First-principles data

non-crystalline In–Ga–Zn oxide with [In]:[Ga]:[Zn] = 10:1:1, In atom (bonded to 6 O; 3.37 Å from the defect) at an O vacancy holding two H (charge 0; as two H on metals; the missing O was bonded to 3 In and 1 Ga; nearest metals Ga at 1.8 Å, In at 2.3 Å, In at 2.4 Å, In at 2.5 Å and In at 3.6 Å)
functional: r2SCAN
remark: not checked against measurements; a learned potential made the glass; includes a lasting rearrangement of the glass; with the core hole its sign may differ
initial-state In 1s core-level binding energy shift relative to the In average in the defect-free film: 0.13 eV
initial-state indium 1s core-electron binding energy minus that of the same atom without the defect: -0.08 eV

amorphous In-Ga oxide (In:Ga = 3:1), In atom (bonded to 5 O; to 6 O without the defect; 3.92 Å from the defect) at interstitial H (charge -1; as a hydroxyl; nearest metals In at 2.4 Å, In at 2.6 Å, In at 2.8 Å, In at 2.8 Å and In at 3.5 Å)
functional: r2SCAN
remark: not checked against measurements; a learned potential made the glass; it may ionize in a larger cell; metals trap two of the electrons, and in HSE06 such forms are almost never as stable as charge +1; includes a lasting rearrangement of the glass; without the cell's charged background, about 0.2 eV higher per unit of positive charge; with the core hole its sign may differ
initial-state In 1s core-level binding energy shift relative to the In average in the defect-free film: 0.12 eV
initial-state indium 1s core-electron binding energy minus that of the same atom without the defect: 0.40 eV

amorphous InGaZnO4, In atom (bonded to 5 O; 3.78 Å from the defect) at an O vacancy with one H 2.6 Å away (charge -1; as H on metal; the missing O was bonded to 1 In, 1 Ga and 1 Zn; the metals nearest to the vacant site are In at 1.5 Å, Ga at 1.6 Å, Ga at 2.6 Å, Ga at 3.5 Å and Ga at 3.6 Å)
functional: r2SCAN
remark: not checked against measurements; a learned potential made the glass; the structure isn't a minimum in HSE06; metals trap two of the electrons, and in HSE06 such forms are almost never as stable as charge +1; without the cell's charged background, about 0.2 eV higher per unit of positive charge; with the core hole its sign may differ
initial-state In 1s core-level binding energy shift relative to the In average in the defect-free film: 0.27 eV
initial-state indium 1s core-electron binding energy minus that of the same atom without the defect: -0.45 eV